- Au2SnSb [R3m], (11-20) surface, 8.3 Å film: MS-B86bl work function 4.2 eV
- trigonal Pb4Cd2Se5Te(10-10) [P-3m1, trigonal], 3.7 Å film: optB88-vdW ionization potential 5.1 eV
- tetragonal NbSn2(001) [I4/mmm, tetragonal], 13.9 Å film: HSE06 density of states within about 0.2 eV of the Fermi level 0.396 states/eV per atom
- trigonal MgZn3S2Se2 [P3m1, trigonal], Ag_Zn (site 4 of 6), 1 in 18: optPBE-vdW (remark: doubtful: it includes the strain energy of another functional's geometry) substitution energy 2.1 eV
- Hf3NbCN2 [I4mm]: PBEsol+DMFT largest lasting moment of a d shell in the paramagnet 0.080 μB, largest instantaneous moment of a d shell 1.642 μB, mass enhancement of the quasiparticles 1.039
- Zn5HgTe6 [P31m]: Stillinger-Weber (force field) volume 29 Å³ per atom
- MgZnIn [P-6m2]: PBEsol bulk modulus 51 GPa
- MnFe2PdNi2, (110) film, about 7 Å thick (on the ordered crystal's own axes): HSE06 computed band gap 0.0 eV
- Ti2IrGe2 [C2/m]: optB88-vdW density of states within about 0.4 eV of the Fermi level 0.649 states/eV per atom
- tetragonal MgLa14Bi [P4/mmm, tetragonal], v_La[0] (site 1 of 5), 32-atom cell: r²SCAN mean outward shift of the defect site's first shell of neighbours 0.021 Å, largest shift of a host atom 0.131 Å
- rhombohedral Ta2WMoO11 [R3m, rhombohedral], Nb_Ta (site 2 of 2), 1 in 4: r2SCAN+rVV10 lattice constant a 5.643 Å, lattice constant c 24.95 Å, mean distance from the doped site to its 6 nearest neighbours 1.973 Å, change in volume per atom 0.036 %
- AgGaSeS [Pc]: PBEsol volume 23 Å³ per atom